{"compound": "monoclinic AsTe", "space_group": "P21/c, No. 14", "method": "vdW-DF-cx", "average volume per atom [Å³ per atom]": 26.3}
{"compound": "rhombohedral TiW5C6", "space_group": "R-3m, No. 166", "method": "DFT (r2SCAN)", "average volume per atom [Å³ per atom]": 10.3}